| formula | system | method | remark | reactive adsorption energy from the gas (negative if exothermic) [eV] |
|---|---|---|---|---|
| hexafluorobutadiene adsorbed on bare CoSi2(111), ending in a Si-Co-Si trilayer | coverage 0.91 per nm², reacted: split into C4F5 (on Co and Si) and F (on Si), 1 C-F bond opened | rev-vdW-DF2 | not checked against measurements; other products may be lower | -3.11 |
| atomic Cl adsorbed on GaN(0001), with three Cl for every four top Ga atoms | coverage 0.95 per nm², reacted: on 1 Ga, Cl came loose from the slab, and in the surface 4 Ga-Cl bonds opened and 1 Ga-Cl bond formed | r2SCAN+rVV10 | not checked against measurements; the slab has an unscreened polarization field; other products may be lower | -1.17 |
| SiH(NMe2)3 adsorbed on bare Ti(0001) | coverage 0.84 per nm², reacted: split into SiC6H17N3 (on Ti) and 2 × H (on Ti), 1 Si-H and 1 C-H bonds opened | rev-vdW-DF2 | the same calculation in r2SCAN+rVV10 missed its lab check; the program warned about an electronic state; other products may be lower | -4.61 |
| H₂S on unpassivated, bare Ir(111) | coverage 0.98 per nm², reacted: split into S (on Ir) and 2 × H (on Ir), 2 S-H bonds opened | rev-vdW-DF2 | the same calculation in r2SCAN+rVV10 missed its lab check; other products may be lower | -2.81 |
| BuSH adsorbed on bare Rh(111) | coverage 1.01 per nm², reacted: split into C4H9S (on Rh) and H (on Rh), 1 S-H bond opened | vdW-DF2 | the same calculation in r2SCAN+rVV10 missed its lab check; other products may be lower | -1.73 |
| SiCl₂ on the Si(100)-(2×1):H surface, one H on every dimer atom | coverage 0.85 per nm², reacted: its Si on 2 Si, inserted into a surface bond, and in the surface 1 Si-Si bond opened | ωB97M-V//r2SCAN+rVV10 | not checked against measurements; other products may be lower | -0.80 |
| HI on NH-covered TiN(111) (θ = 1 ML NH, next-layer N sites) | coverage 1.08 per nm², reacted: split into I (unbound) and H (on N), 1 I-H bond opened | r2SCAN+rVV10 | not checked against measurements; an idealized termination; other products may be lower | -1.16 |
| CN adsorbed on α-cristobalite SiO2(101) with 4.9 single silanols per nm² | coverage 0.61 per nm², reacted: CHNO (with OH from the surface, on Si) | r2SCAN+rVV10 | this method missed its lab check; other products may be lower | -1.73 |
| acetic acid adsorbed on hydroxylated monoclinic HfO2(001), with 7.6 bridging OH per nm² | coverage 0.95 per nm², reacted: split into C2H3O2 (on Hf) and H (on O), 1 O-H bond opened | ωB97M-V//r2SCAN+rVV10 | not checked against measurements; other products may be lower | -1.71 |
| HI(ads) on a-Al₂O₃, OH site density 7.2 /nm² | coverage 0.90 per nm², reacted: split into I (unbound) and H (on O), 1 I-H bond opened | r2SCAN+rVV10 | not checked against measurements; one small patch, and a learned potential made the glass; the surface is metastable, as it has a lower form; other products may be lower | -1.45 |
| clean Cu₂O(111) with adsorbed CF₂ | coverage 0.81 per nm², reacted: split into CF (on Cu and O) and F (on Cu), 1 C-F bond opened | HSE06-D3//r2SCAN+rVV10 | not checked against measurements; other products may be lower | -3.00 |
| GaMe3/Ta(110) (bare surface) | coverage 0.81 per nm², reacted: split into GaCH3 (on Ta) and 2 × CH3 (on Ta), 2 Ga-C bonds opened | vdW-DF2 | the same calculation in r2SCAN+rVV10 missed its lab check; other products may be lower | -2.17 |
| MeSO3H adsorbed on Mo(110), with half a layer of O in threefold hollows (2×1) | coverage 0.89 per nm², reacted: split into CH3SO3 (on Mo) and H (on O), 1 O-H bond opened | rev-vdW-DF2 | not checked against measurements; other products may be lower | -1.68 |
| NH3 adsorbed on zinc-blende ZnS(110), with one H2S for each top Zn, a third of them split into SH and H | coverage 0.82 per nm², reacted: NH4 (with H from the surface, unbound) | rev-vdW-DF2//r2SCAN+rVV10 | not checked against measurements; the surface is metastable, as it has a lower form; other products may be lower | -0.88 |
| SiH₃/c-TaN(100), clean surface, distorted | coverage 0.65 per nm², reacted: split into SiH (on N and Ta) and 2 × H (on Ta), 2 Si-H bonds opened | r2SCAN+rVV10 | this method missed its lab check; the thin slab distorts; the surface is metastable, as it has a lower form; other products may be lower | -3.53 |
| adsorbed SiHCl₃ on a bare monoclinic ZrO₂ (-111) surface | coverage 0.75 per nm², reacted: split into SiHCl2 (on O and Zr) and Cl (on Zr), 1 Si-Cl bond opened | rev-vdW-DF2//r2SCAN+rVV10 | not checked against measurements; other products may be lower | -2.49 |
| CF₂ adsorbed on hydroxylated β-Ga₂O₃(010) with 5.8 terminal OH and 5.8 bridging OH per nm² | coverage 0.73 per nm², reacted: CHOF2 (with OH from the surface, on Ga) | ωB97M-V//r2SCAN+rVV10 | not checked against measurements; other products may be lower | -1.71 |
| AlHMe2 adsorbed on bare W(110) | coverage 0.88 per nm², reacted: split into AlCH4 (on W) and CH3 (on W), 1 Al-C bond opened | r2SCAN+rVV10 | this method missed its lab check; counts from the monomer, though the vapour can be largely dimers; other products may be lower | -3.92 |
| tBuNH2 adsorbed on hydroxylated anatase TiO2(001), with 4.7 terminal OH per nm² | coverage 0.78 per nm², reacted: C4H12N (with H from the surface, unbound) | r2SCAN+rVV10 | not checked against measurements; the real surface's reconstruction is left out; other products may be lower | -1.41 |
| InMe3 adsorbed on bare Ge(100), with buckled dimers (p(2×2)) | coverage 0.78 per nm², reacted: split into InC2H6 (on Ge) and CH3 (on Ge), 1 In-C bond opened | HSE06-D3//r2SCAN+rVV10 | the same calculation in r2SCAN+rVV10 missed its lab check | -2.59 |
| H2O adsorbed on amorphous Si3N4 with 4.3 F and 4.3 NH per nm² | coverage 0.86 per nm², reacted: split into OH (on Si) and H (on N), 1 O-H bond opened | RPBE-D3//r2SCAN+rVV10 | not checked against measurements; one small patch, and a learned potential made the glass; the surface is metastable, as it has a lower form; other products may be lower | -1.42 |
| acetylacetone (enol) adsorbed on hydroxylated wurtzite ZnO(0001), with 5.6 bridging OH per nm² | coverage 0.92 per nm², reacted: split into C5H7O2 (on Zn) and H (on O), 1 O-H bond opened | ωB97M-V//r2SCAN+rVV10 | not checked against measurements; the slab has an unscreened polarization field; other products may be lower | -2.19 |
| HBr adsorbed on Ru(0001)-(2×2)-O with 0.25 ML O in hcp hollows | coverage 0.99 per nm², reacted: split into Br (on Ru) and H (on Ru), 1 Br-H bond opened | r2SCAN+rVV10 | not checked against measurements; other products may be lower | -2.06 |
| H₂S on unpassivated amorphous InGaZnO₄ | coverage 0.86 per nm², reacted: split into SH (on Zn) and H (on O), 1 S-H bond opened | RPBE-D3//r2SCAN+rVV10 | not checked against measurements; one small patch, and a learned potential made the glass; other products may be lower | -1.78 |
| HCl on unpassivated, bare Ni(111) | coverage 1.20 per nm², reacted: split into Cl (on Ni) and H (on Ni), 1 Cl-H bond opened | r2SCAN+rVV10 | this method missed its lab check; other products may be lower | -2.19 |
| AlMe2Cl adsorbed on bare Si0.5Ge0.5(100), with buckled dimers (p(2×2)) | coverage 0.82 per nm², reacted: split into AlCH3Cl (on Ge and Si) and CH3 (on Si), 1 Al-C bond opened | RPBE-D3//r2SCAN+rVV10 | the same calculation in r2SCAN+rVV10 missed its lab check; one random arrangement of the alloy; counts from the monomer, though the vapour can be largely dimers; other products may be lower | -1.87 |